When an O atom (bonded to 2 Ga and 1 Zn at 1.84 to 2.16 Å) in amorphous In-Ga-Zn-O (In:Ga:Zn = 1:3:6) (non-defective cell, melt-quench realization 5) is calculated with r2SCAN with semicore states (remark: such values missed their lab check; a learned potential made the glass; the sign means little, as η is near 1), the quadrupole coupling C_Q of ¹⁷O is 4.44 MHz. When an O atom (bonded to 2 In and 1 Ga; 2.01 Å from the defect) at interstitial H (charge +1; as a hydroxyl; nearest metals Ga at 2.3 Å, Ga at 2.6 Å, In at 2.6 Å, In at 3.0 Å and Ga at 3.0 Å) in amorphous In-Ga-Zn oxide (In:Ga:Zn = 2:3:1) is calculated with LAK on r2SCAN geometries (remark: such values missed their lab check; a learned potential made the glass), the quadrupole coupling C_Q of ¹⁷O is 4.94 MHz. When an O atom (bonded to 2 In, 1 Ga and 1 Zn; to 2 In and 1 Ga without the defect; 2.63 Å from the defect) at interstitial H (charge -1; as a hydroxyl; nearest metals Ga at 2.4 Å, Zn at 2.5 Å, Ga at 2.8 Å, In at 2.8 Å and Zn at 3.0 Å) in amorphous In-Ga-Zn oxide (In:Ga:Zn = 1:4:1) is calculated with DFT-r2SCAN (remark: such values missed their lab check; a learned potential made the glass; metals trap two of the electrons, and in HSE06 such forms are almost never as stable as charge +1), the quadrupole coupling C_Q of ¹⁷O is 4.31 MHz and the field-gradient asymmetry η is 0.19. We ran LAK on r2SCAN geometries on an O atom (bonded to 4 In at 2.20 to 2.25 Å) in amorphous In-Zn oxide (In:Zn = 5:1) (defect-free, quenched sample 3) (remark: such values missed their lab check; a learned potential made the glass) and found that its quadrupole coupling C_Q of ¹⁷O is -2.33 MHz. We ran LAK on r2SCAN geometries on an O atom (bonded to 2 In and 2 Ga at 1.96 to 2.31 Å) in amorphous In-Ga oxide (In:Ga = 1:5) (defect-free, quenched sample 7) (remark: such values missed their lab check; a learned potential made the glass) and found that its quadrupole coupling C_Q of ¹⁷O is 3.01 MHz. We ran r2SCAN with semicore states on an O atom (bonded to 1 Ga and 3 Zn at 1.85 to 2.38 Å) in amorphous oxide of Ga and Zn in the atomic ratio 1:1 (non-defective cell, melt-quench realization 8) (remark: such values missed their lab check; a learned potential made the glass; the sign means little, as η is near 1) and found that its quadrupole coupling C_Q of ¹⁷O is 2.31 MHz. When an O atom (bonded to 3 Ga; 3.75 Å from the defect) at an O vacancy (charge +2; the missing O was bonded to 4 Ga; nearest metals Ga at 2.0 Å, Ga at 2.1 Å, Ga at 2.3 Å, Ga at 2.4 Å and Ga at 3.6 Å) in amorphous oxide of Ga and Zn in the atomic ratio 5:1 is calculated with DFT-r2SCAN (remark: such values missed their lab check; a learned potential made the glass), the quadrupole coupling C_Q of ¹⁷O is 5.22 MHz and the field-gradient asymmetry η is 0.71. When an O atom (bonded to 1 In and 2 Ga at 1.85 to 2.32 Å) in amorphous In-Ga-Zn-O (In:Ga:Zn = 1:3:2) (non-defective cell, melt-quench realization 6) is calculated with LAK on r2SCAN geometries (remark: such values missed their lab check; a learned potential made the glass), the quadrupole coupling C_Q of ¹⁷O is 5.45 MHz. When an O atom (bonded to 3 In and 1 Zn at 2.04 to 2.30 Å) in amorphous oxide of In and Zn in the atomic ratio 2:1 (non-defective cell, melt-quench realization 4) is calculated with r2SCAN with semicore states (remark: such values missed their lab check; a learned potential made the glass), the quadrupole coupling C_Q of ¹⁷O is 3.08 MHz. When an O atom (bonded to 3 In and 1 Ga; 2.69 Å from the defect) at interstitial H (charge -1; as a hydroxyl; nearest metals Ga at 2.4 Å, In at 2.5 Å, Ga at 2.5 Å, Zn at 2.6 Å and Zn at 2.6 Å) in amorphous In-Ga-Zn-O (In:Ga:Zn = 5:1:6) is calculated with LAK on r2SCAN geometries (remark: such values missed their lab check; a learned potential made the glass; it may ionize in a larger cell; metals trap two of the electrons, and in HSE06 such forms are almost never as stable as charge +1; includes a lasting rearrangement of the glass), the quadrupole coupling C_Q of ¹⁷O is 1.84 MHz. When an O atom (bonded to 2 In and 2 Zn; 2.97 Å from the defect) at an O vacancy (charge 0; the missing O was bonded to 3 In and 2 Zn; nearest metals In at 1.5 Å, In at 2.3 Å, In at 2.4 Å, Zn at 2.4 Å and Zn at 2.5 Å) in amorphous In-Ga-Zn oxide (In:Ga:Zn = 4:1:1) is calculated with HSE06 on r2SCAN geometries (remark: such values missed their lab check; a learned potential made the glass), the quadrupole coupling C_Q of ¹⁷O is -1.79 MHz. When an O atom (of a hydroxyl; neighbours Zn at 2.09 Å (which has 5 O), In at 2.15 Å (5 O), In at 2.16 Å (5 O); H at 0.995 Å; 0.99 Å from the defect) at interstitial H (charge -1; as a hydroxyl; nearest metals Zn at 2.2 Å, Zn at 2.5 Å, Zn at 2.6 Å, In at 2.8 Å and In at 2.9 Å) in amorphous oxide of In and Zn in the atomic ratio 1:2 is calculated with DFT-r2SCAN (remark: such values missed their lab check; a learned potential made the glass; it may ionize in a larger cell; metals trap two of the electrons, and in HSE06 such forms are almost never as stable as charge +1), the quadrupole coupling C_Q of ¹⁷O is -5.07 MHz and the field-gradient asymmetry η is 0.16. We ran HSE06 on r2SCAN geometries on an O atom (bonded to 2 Ga and 1 Zn; 3.79 Å from the defect) at an O vacancy with one H 2.9 Å away (charge -1; as H on metal; the missing O was bonded to 3 In; the metals nearest to the vacant site are In at 1.9 Å, In at 1.9 Å, In at 2.0 Å, Zn at 2.9 Å and Ga at 3.5 Å) in a-InGaZnO4 cooled at a rate of 3 × 10¹² K/s (remark: such values missed their lab check; a learned potential made the glass; metals trap two of the electrons, and in HSE06 such forms are almost never as stable as charge +1; includes a lasting rearrangement of the glass) and found that its quadrupole coupling C_Q of ¹⁷O is 3.24 MHz. When an O atom (bonded to 3 Ga; 3.48 Å from the defect) at an O vacancy holding one H (charge +1; as H on metal; the missing O was bonded to 3 Ga; nearest metals Ga at 1.9 Å, Ga at 2.2 Å, Ga at 2.2 Å, Ga at 3.2 Å and Ga at 3.4 Å) in amorphous Ga2O3 is calculated with HSE06 on r2SCAN geometries (remark: such values missed their lab check; a learned potential made the glass), the quadrupole coupling C_Q of ¹⁷O is 6.29 MHz. We ran LAK on r2SCAN geometries on an O atom (bonded to 3 In and 1 Zn at 2.02 to 2.21 Å) in amorphous In-Ga-Zn-O (In:Ga:Zn = 3:2:1) (non-defective cell, melt-quench realization 4) (remark: such values missed their lab check; a learned potential made the glass) and found that its quadrupole coupling C_Q of ¹⁷O is 1.53 MHz. When an O atom (bonded to 2 In and 1 Ga; 3.23 Å from the defect) at an O vacancy holding two H (charge 0; as two H on metals; the missing O was bonded to 2 Ga and 1 Zn; nearest metals Ga at 1.6 Å, Ga at 2.1 Å, Zn at 2.1 Å, Ga at 3.2 Å and In at 3.5 Å) in amorphous In-Ga-Zn-O (In:Ga:Zn = 10:1:1) is calculated with HSE06 on r2SCAN geometries (remark: such values missed their lab check; a learned potential made the glass; includes a lasting rearrangement of the glass), the quadrupole coupling C_Q of ¹⁷O is 5.26 MHz. When an O atom (bonded to 1 In and 2 Ga at 1.87 to 2.13 Å) in amorphous In-Ga oxide (In:Ga = 1:2) (defect-free, quenched sample 7) is calculated with LAK on r2SCAN geometries (remark: such values missed their lab check; a learned potential made the glass), the quadrupole coupling C_Q of ¹⁷O is 2.83 MHz. When an O atom (neighbours Ga at 1.84 Å (which has 4 O), Zn at 1.94 Å (4 O), In at 2.13 Å (5 O); 2.44 Å from the defect) at an O vacancy with one H 2.4 Å away (charge -1; as H on metal; the missing O was bonded to 2 In, 1 Ga and 1 Zn; the metals nearest to the vacant site are In at 1.5 Å, In at 1.8 Å, Zn at 2.6 Å, Ga at 2.9 Å and Zn at 3.7 Å) in amorphous In-Ga-Zn oxide (In:Ga:Zn = 5:1:3) is calculated with LAK on r2SCAN geometries (remark: such values missed their lab check; a learned potential made the glass; it may ionize in a larger cell; metals trap two of the electrons, and in HSE06 such forms are almost never as stable as charge +1), the quadrupole coupling C_Q of ¹⁷O is 6.01 MHz and the field-gradient asymmetry η is 0.13. We ran r2SCAN with semicore states on an O atom (bonded to 2 Ga and 1 Zn at 1.81 to 1.96 Å) in amorphous Ga-Zn oxide (Ga:Zn = 1:2) (defect-free, quenched sample 3) (remark: such values missed their lab check; a learned potential made the glass) and found that its quadrupole coupling C_Q of ¹⁷O is 5.79 MHz. When an O atom (of a hydroxyl; neighbours Zn at 1.98 Å (which has 3 O), Zn at 2.01 Å (4 O), Zn at 2.15 Å (5 O); H at 1.002 Å; 1.0 Å from the defect) at interstitial H (charge -1; as a hydroxyl; nearest metals Zn at 2.3 Å, Zn at 2.7 Å, Zn at 2.7 Å, Ga at 2.8 Å and In at 2.8 Å) in amorphous In-Ga-Zn-O (In:Ga:Zn = 1:1:4) is calculated with HSE06 on r2SCAN geometries (remark: such values missed their lab check; a learned potential made the glass; metals trap two of the electrons, and in HSE06 such forms are almost never as stable as charge +1; includes a lasting rearrangement of the glass), the quadrupole coupling C_Q of ¹⁷O is -3.80 MHz and the field-gradient asymmetry η is 0.64. We ran DFT-r2SCAN on an O atom (bonded to 3 In and 1 Zn; 3.24 Å from the defect) at interstitial H (charge +1; as a hydroxyl; nearest metals Zn at 2.4 Å, Zn at 2.4 Å, Zn at 2.6 Å, Zn at 2.6 Å and In at 2.7 Å) in amorphous In-Zn oxide (In:Zn = 1:5) (remark: such values missed their lab check; a learned potential made the glass) and found that its quadrupole coupling C_Q of ¹⁷O is 1.52 MHz and its field-gradient asymmetry η is 0.67. When an O atom (bonded to 2 Ga and 1 Zn at 1.85 to 1.94 Å) in amorphous oxide of Ga and Zn in the atomic ratio 2:1 (non-defective cell, melt-quench realization 4) is calculated with r2SCAN with semicore states (remark: such values missed their lab check; a learned potential made the glass), the quadrupole coupling C_Q of ¹⁷O is 5.67 MHz. We ran DFT-r2SCAN on an O atom (bonded to 1 In and 2 Ga; 2.94 Å from the defect) at an O vacancy holding one H (charge +1; as H on metal; the missing O was bonded to 1 In and 2 Ga; nearest metals Ga at 1.9 Å, In at 2.3 Å, Ga at 2.8 Å, In at 3.5 Å and In at 3.6 Å) in amorphous oxide of In and Ga in the atomic ratio 1:1 (remark: such values missed their lab check; a learned potential made the glass) and found that its quadrupole coupling C_Q of ¹⁷O is 5.53 MHz and its field-gradient asymmetry η is 0.16. We ran r2SCAN with semicore states on an O atom (bonded to 3 In and 1 Ga at 1.89 to 2.28 Å) in amorphous In-Ga oxide (In:Ga = 3:1) (defect-free, quenched sample 6) (remark: such values missed their lab check; a learned potential made the glass) and found that its quadrupole coupling C_Q of ¹⁷O is 1.60 MHz.